First-principles data

fcc Ir(111) / 4 atomic planes of Mo2N (fcc metal with ordered N in half of its octahedral holes)(001) / fcc Ir(111) junction, listed from the bottom up, matched at 17:6:17 surface cells, strained by up to 2.1%, each crystal's close-packed rows turned from the last one's by 4° then 4°, the two leads aligned by r2SCAN + Landauer transport (remark: this method missed its lab check on sharp joins of pure metals; an idealized interface; a layer is distorted or partly rebuilt; a lower structure may exist) -> Sharvin-corrected specific resistance 2.86 fΩ m², mean electron reflection probability 84.4 %, ballistic Landauer conductance per unit area 0.2950 ×10¹⁵ S/m²
asymmetric (2 -3 5)/(-1 0 -1) GB (θ = 104°) in NiSi with the MnP structure by LAK + Landauer transport (remark: the same calculation in r2SCAN missed its lab check on pure metals' clean boundaries; may depend on the cell's size; may not be converged) -> Sharvin-corrected specific resistance 2.01 fΩ m², average probability that an electron coming from the (2 -3 5) grain is reflected 52.8 %, average probability that an electron coming from the (-1 0 -1) grain is reflected 56.1 %, ballistic Landauer conductance per unit area 0.2710 ×10¹⁵ S/m²
the hcp Ru(0001) / 28.1 O atoms per nm² / hcp Ru(0001) junction, listed from the bottom up, close-packed rows parallel by PBEsol + Landauer transport (remark: the same calculation in r2SCAN missed its lab check on sharp joins of pure metals; an idealized interface; tunneling, so only an order of magnitude; a lower structure may exist) -> Sharvin-corrected specific resistance 223 fΩ m², mean electron reflection probability 99.7 %, ballistic Landauer conductance per unit area 0.004465 ×10¹⁵ S/m²
the hcp Ru(0001) / 1 atomic plane of bcc Mo(110) / hcp Ru(0001) junction, listed from the bottom up, matched at 15:14:15 surface cells, strained by up to 1.8%, each crystal's close-packed rows turned from the last one's by 11° then 11° by PBEsol + Landauer transport (remark: the same calculation in r2SCAN missed its lab check on sharp joins of pure metals; an idealized interface; a layer is distorted or partly rebuilt) -> Sharvin-corrected specific resistance 0.458 fΩ m², mean electron reflection probability 43.2 %, ballistic Landauer conductance per unit area 0.9419 ×10¹⁵ S/m²
Mo substituting for Si at the asymmetric 60° grain boundary (-9 3 4)/(-5 -1 20) in C11b MoSi2, lowest arrangement found, 1.66 antisite atoms per nm² by PBEsol + Landauer transport (remark: the same calculation in r2SCAN missed its lab check on pure metals' clean boundaries; a lower structure may exist; sensitive to the cell, as the crystal has few channels) -> Sharvin-corrected specific resistance 16.3 fΩ m², average probability that an electron coming from the (-9 3 4) grain is reflected 66.7 %, average probability that an electron coming from the (-5 -1 20) grain is reflected 72.7 %, ballistic Landauer conductance per unit area 0.04289 ×10¹⁵ S/m²
the Σ85 (760)[001] symmetric tilt grain boundary in fcc Ir by LAK + Landauer transport (remark: the same calculation in r2SCAN missed its lab check; a lower structure may exist; the boundary changed form in its last relaxation) -> Sharvin-corrected specific resistance 0.171 fΩ m², mean electron reflection probability 25.4 %, ballistic Landauer conductance per unit area 1.483 ×10¹⁵ S/m²
N-terminated rock-salt TiN(111) / bcc Mo(110) junction, listed from the bottom up, matched at 9:10 surface cells, strained by up to 0.7%, close-packed rows parallel by r2SCAN + Landauer transport (remark: this method missed its lab check on sharp joins of pure metals; an idealized interface) -> Sharvin-corrected specific resistance 1.33 fΩ m², mode-averaged reflection probability of electrons injected from the bottom TiN electrode 64.6 %, average probability that an electron coming from the upper Mo is reflected 59.2 %, ballistic Landauer conductance per unit area 0.4671 ×10¹⁵ S/m²
the asymmetric 52.2° grain boundary (3 -4 0)/(2 -11 10) (Σ75) in bcc W by r2SCAN + Landauer transport (remark: this method missed its lab check) -> Sharvin-corrected specific resistance 1.63 fΩ m², average probability that an electron coming from the (3 -4 0) grain is reflected 56.8 %, average probability that an electron coming from the (2 -11 10) grain is reflected 57.2 %, ballistic Landauer conductance per unit area 0.3506 ×10¹⁵ S/m²
two CsCl-type RuAl(110) electrodes joined by 12.7 C atoms per nm², listed from the bottom up, close-packed rows parallel by PBEsol + Landauer transport (remark: the same calculation in r2SCAN missed its lab check on sharp joins of pure metals; an idealized interface; a lower structure may exist) -> Sharvin-corrected specific resistance 2.61 fΩ m², mean electron reflection probability 78.1 %, ballistic Landauer conductance per unit area 0.2989 ×10¹⁵ S/m²
Σ5(210)[001] STGB in fcc Au by PBEsol + Landauer transport (remark: the same calculation in r2SCAN missed its lab check) -> Sharvin-corrected specific resistance 0.280 fΩ m², mean electron reflection probability 20.0 %, ballistic Landauer conductance per unit area 0.7153 ×10¹⁵ S/m²
Si-rich antiphase boundary on (0 0 1) with displacement vector 1/3[0 0 -1] in C11b WSi2 by LAK + Landauer transport (remark: the same calculation in r2SCAN missed its lab check on pure metals' clean boundaries; sensitive to the cell, as the crystal has few channels) -> Sharvin-corrected specific resistance 3.49 fΩ m², mean electron reflection probability 30.6 %, ballistic Landauer conductance per unit area 0.08777 ×10¹⁵ S/m²
Σ19 (532)[-111] symmetric tilt grain boundary in fcc Cu by PBEsol + Landauer transport (remark: the same calculation in r2SCAN missed its lab check) -> Sharvin-corrected specific resistance 0.161 fΩ m², mean electron reflection probability 15.5 %, ballistic Landauer conductance per unit area 0.9602 ×10¹⁵ S/m²
Σ19 (532)[-111] symmetric tilt grain boundary in bcc Ta by PBEsol + SOC + Landauer transport (remark: the same calculation in r2SCAN missed its lab check; may depend on the cell's size) -> Sharvin-corrected specific resistance 0.632 fΩ m², mean electron reflection probability 52.7 %, ballistic Landauer conductance per unit area 0.8335 ×10¹⁵ S/m²
bcc Mo(110) / 9 atomic planes of O-terminated monoclinic MoO2(010) / bcc Mo(110) junction, listed from the bottom up, matched at 12:3:12 surface cells, strained by up to 2.8%, each crystal's close-packed rows turned from the last one's by 12° then 12° by PBEsol + Landauer transport (remark: the same calculation in r2SCAN missed its lab check on sharp joins of pure metals; an idealized interface; a layer is distorted or partly rebuilt; its magnetic state is unsure; a lower structure may exist) -> Sharvin-corrected specific resistance 3.63 fΩ m², mean electron reflection probability 81.6 %, ballistic Landauer conductance per unit area 0.2245 ×10¹⁵ S/m²
Σ73 (11 -3 4)[11-2] symmetric tilt grain boundary in bcc Mo by PBEsol + Landauer transport (remark: the same calculation in r2SCAN missed its lab check) -> Sharvin-corrected specific resistance 0.970 fΩ m², mean electron reflection probability 55.0 %, ballistic Landauer conductance per unit area 0.5669 ×10¹⁵ S/m²
antiphase boundary on (0 1 1) with displacement vector 1/2[1 0 0] in fluorite NiSi2 by LAK + Landauer transport (remark: the same calculation in r2SCAN missed its lab check on pure metals' clean boundaries) -> Sharvin-corrected specific resistance 0.898 fΩ m², mean electron reflection probability 31.8 %, ballistic Landauer conductance per unit area 0.3545 ×10¹⁵ S/m²
fcc Rh(111)/bcc Mo(110)/fcc Rh(111) trilayer with a spacer 2 atomic planes thick, listed from the bottom up, matched at 6:5:6 surface cells, strained by up to 3%, each crystal's close-packed rows turned from the last one's by 19° then 19°, the two leads twinned by PBEsol + Landauer transport (remark: the same calculation in r2SCAN missed its lab check on sharp joins of pure metals; an idealized interface) -> Sharvin-corrected specific resistance 1.04 fΩ m², mean electron reflection probability 69.8 %, ballistic Landauer conductance per unit area 0.6713 ×10¹⁵ S/m²
CsCl-type NiAl(110) / one sheet of 2H-MoS2 / CsCl-type NiAl(110) junction, listed from the bottom up, matched at 9:12:9 surface cells, strained by up to 1.7%, each crystal's close-packed rows turned from the last one's by 14° then 14°, taking the sheet's zigzag rows by PBEsol + Landauer transport (remark: the same calculation in r2SCAN missed its lab check on sharp joins of pure metals; an idealized interface) -> Sharvin-corrected specific resistance 2.84 fΩ m², mean electron reflection probability 74.5 %, ballistic Landauer conductance per unit area 0.2628 ×10¹⁵ S/m²
the Σ29 (423)[11-2] symmetric tilt grain boundary in bcc Nb by LAK + Landauer transport (remark: the same calculation in r2SCAN missed its lab check) -> Sharvin-corrected specific resistance 0.587 fΩ m², mean electron reflection probability 52.0 %, ballistic Landauer conductance per unit area 0.8859 ×10¹⁵ S/m²
Σ7 (321)[-111] symmetric tilt grain boundary in CsCl-type NiAl by r2SCAN + Landauer transport (remark: this method missed its lab check on pure metals' clean boundaries) -> Sharvin-corrected specific resistance 0.741 fΩ m², mean electron reflection probability 43.6 %, ballistic Landauer conductance per unit area 0.5888 ×10¹⁵ S/m²
B1-TaN(111)/fcc-Cu(111) interface with Ta-terminated TaN, listed from the bottom up, matched at 9:13 surface cells, strained by up to 1.2%, each crystal's close-packed rows turned from the last one's by 14° by PBEsol + Landauer transport (remark: the same calculation in r2SCAN missed its lab check on sharp joins of pure metals; an idealized interface) -> Sharvin-corrected specific resistance 1.35 fΩ m², mode-averaged reflection probability of electrons injected from the bottom TaN electrode 71.8 %, average probability that an electron coming from the upper Cu is reflected 57.0 %, ballistic Landauer conductance per unit area 0.4771 ×10¹⁵ S/m²
the Σ27 (115)[1-10] symmetric tilt grain boundary in CsCl-type IrAl by PBEsol + SOC + Landauer transport (remark: the same calculation in r2SCAN missed its lab check on pure metals' clean boundaries) -> Sharvin-corrected specific resistance 8.49 fΩ m², mean electron reflection probability 72.8 %, ballistic Landauer conductance per unit area 0.08576 ×10¹⁵ S/m²
the antiphase boundary on (1 1 0) with displacement vector 1/2[1 -1 0] in L12 Al3Li by r2SCAN + Landauer transport (remark: this method missed its lab check on pure metals' clean boundaries) -> Sharvin-corrected specific resistance 0.191 fΩ m², mean electron reflection probability 15.0 %, ballistic Landauer conductance per unit area 0.7858 ×10¹⁵ S/m²
Σ53 (720)[001] symmetric tilt grain boundary in fcc Rh by LAK + Landauer transport (remark: the same calculation in r2SCAN missed its lab check) -> Sharvin-corrected specific resistance 0.441 fΩ m², mean electron reflection probability 51.3 %, ballistic Landauer conductance per unit area 1.162 ×10¹⁵ S/m²
bcc Ta(110) / L12 Al3Sc(111) junction, listed from the bottom up, matched at 23:6 surface cells, strained by up to 1.9%, each crystal's close-packed rows turned from the last one's by 9° by LAK + Landauer transport (remark: the same calculation in r2SCAN missed its lab check on sharp joins of pure metals; an idealized interface) -> Sharvin-corrected specific resistance 1.49 fΩ m², average reflection probability R for electrons incident from the lower Ta side 77.1 %, ⟨R⟩ from the top Al3Sc side 32.4 %, ballistic Landauer conductance per unit area 0.3671 ×10¹⁵ S/m²
hcp Ru(0001) / D022 Al3Ta(112) junction, listed from the bottom up, matched at 13:3 surface cells, strained by up to 2%, each crystal's close-packed rows turned from the last one's by 21° by PBEsol + SOC + Landauer transport (remark: the same calculation in r2SCAN missed its lab check on sharp joins of pure metals; an idealized interface; sensitive to the cell, as the crystal has few channels) -> Sharvin-corrected specific resistance 8.77 fΩ m², average reflection probability R for electrons incident from the lower Ru side 95.6 %, ⟨R⟩ from the top Al3Ta side 30.9 %, ballistic Landauer conductance per unit area 0.07209 ×10¹⁵ S/m²
fcc Ir(111) / 1 atomic plane of bcc W(110) / fcc Ir(111) junction, listed from the bottom up, matched at 15:14:15 surface cells, strained by up to 1.8%, each crystal's close-packed rows turned from the last one's by 11° then 11°, the two leads twinned by PBEsol + SOC + Landauer transport (remark: the same calculation in r2SCAN missed its lab check on sharp joins of pure metals; an idealized interface; a layer is distorted or partly rebuilt) -> Sharvin-corrected specific resistance 1.02 fΩ m², mean electron reflection probability 64.6 %, ballistic Landauer conductance per unit area 0.6346 ×10¹⁵ S/m²
CsCl-type RuAl(110) / CsCl-type IrAl(110) junction, listed from the bottom up, strained by up to 0.2%, close-packed rows parallel by LAK + Landauer transport (remark: the same calculation in r2SCAN missed its lab check on sharp joins of pure metals; an idealized interface) -> Sharvin-corrected specific resistance 4.69 fΩ m², mode-averaged reflection probability of electrons injected from the bottom RuAl electrode 89.3 %, ⟨R⟩ from the top IrAl side 48.6 %, ballistic Landauer conductance per unit area 0.1468 ×10¹⁵ S/m²
the (20-23)[1-210] symmetric tilt grain boundary in AlB2-type TiB2 by r2SCAN + Landauer transport (remark: this method missed its lab check on pure metals' clean boundaries) -> Sharvin-corrected specific resistance 4.97 fΩ m², mean electron reflection probability 61.5 %, ballistic Landauer conductance per unit area 0.1236 ×10¹⁵ S/m²
fcc Al Σ17[001](530) symmetric tilt GB by r2SCAN + Landauer transport (remark: this method missed its lab check) -> Sharvin-corrected specific resistance 0.408 fΩ m², mean electron reflection probability 36.3 %, ballistic Landauer conductance per unit area 0.8903 ×10¹⁵ S/m²
two FeB-type TiSi(010) electrodes joined by 7.7 F atoms per nm², listed from the bottom up, close-packed rows parallel by PBEsol + Landauer transport (remark: the same calculation in r2SCAN missed its lab check on sharp joins of pure metals; an idealized interface) -> Sharvin-corrected specific resistance 6.08 fΩ m², mean electron reflection probability 61.1 %, ballistic Landauer conductance per unit area 0.1005 ×10¹⁵ S/m²
fcc Cu(111) / 1 atomic plane of bcc Mo(110) / fcc Cu(111) junction, listed from the bottom up, matched at 10:8:10 surface cells, strained by up to 1.1%, each crystal's close-packed rows turned from the last one's by 6° then 6°, the two leads aligned by r2SCAN + Landauer transport (remark: this method missed its lab check on sharp joins of pure metals; an idealized interface) -> Sharvin-corrected specific resistance 0.566 fΩ m², mean electron reflection probability 38.6 %, ballistic Landauer conductance per unit area 0.6817 ×10¹⁵ S/m²